Simulation summary

## CuHfInSeTe2 (Cmcm)
r²SCAN+rVV10 results
conduction-band effective mass along a: 0.13 m₀
me* along c: 0.47 m₀
b-axis electron effective mass: 0.88 m₀

## barium bromate (Fdd2)
r2SCAN results
convex hull distance ΔE_hull: 131 meV per atom
energy of cohesion: 3.15 eV per atom
calculated density: 4.00 g/cm^3

## dicobalt phosphide (Pm)
r2SCAN results
nearest-neighbour bond length d(Co–P): 2.11 Å

## Ag3Zn (P63/mmc)
r2SCAN results
number of 4d electrons per silver atom in filled states: 9.9
occupied Ag 4d band centre relative to EF: -5.02 eV
number of 3d electrons per zinc atom in filled states: 10
occupied Zn 3d band centre relative to EF: -7.68 eV

## LaZrOSe2 (C2/m)
r2SCAN results
spin polarization at the Fermi level: -4 %

## F7H12N5ORuSi (Pc), Ru-99 Mossbauer data
r²SCAN+rVV10 results
Ru isomer shift δ (vs. Ru metal): -0.12 mm/s
ruthenium nuclear quadrupole coupling e²Qq: 0.87 mm/s
electric field gradient (EFG) Vzz at ruthenium nuclei: 11.2 ×10²¹ V/m²
asymmetry parameter of the electric field gradient at Ru: 0.09

## C20H22Cl2N2O6PdS2 (P-1)
r²SCAN+rVV10 results
number of 2p electrons per nitrogen atom in filled states: 1.8
centre of gravity of the occupied N 2p states with respect to the top of the valence band: -8.72 eV
number of 1s electrons per hydrogen atom in filled states: 0.6
centre of gravity of the occupied H 1s states with respect to the top of the valence band: -6.03 eV
number of 4d electrons per palladium atom in filled states: 8.9
centre of gravity of the occupied Pd 4d states with respect to the top of the valence band: -1.41 eV

## PtY8Zn2 (C2/m)
r2SCAN results
nearest-neighbour bond length d(Y–Zn): 2.83 Å
nearest-neighbour bond length d(Y–Pt): 2.90 Å

## Mg2Nb2O8Sn (C2/c)
r2SCAN results
convex hull distance ΔE_hull: 93 meV per atom
energy of cohesion: 5.91 eV per atom
calculated density: 4.93 g/cm^3
SOC-corrected formation energy: -2.656 eV per atom

## Cl6CuKSn (P-31c), Sn-119 Mossbauer data
r²SCAN+rVV10 results
δ(Sn) relative to CaSnO3 or SnO2: 0.88 mm/s
Sn Mössbauer ΔEQ: -0.01 mm/s
electric field gradient (EFG) Vzz at tin nuclei: 0.134 ×10²¹ V/m²
asymmetry parameter of the electric field gradient at Sn: 0.00

## ScCrPd4Ga2 (P4/mmm)
r2SCAN results
bulk modulus B0: 147 GPa

## VTc2O8 (C2/m)
HSE06 results
computed electronic band gap: 0.78 eV